* AgCuCdInS4 (space group #82), slab: large: RPBE (remark: −0.63 eV on another face) adsorption energy of COOH less that of HCOO by RPBE -0.91 eV
* CuZnS2 (space group #122), slab: large: RPBE (remark: −1.06 eV on another face) adsorption energy of COOH less that of HCOO by RPBE -0.60 eV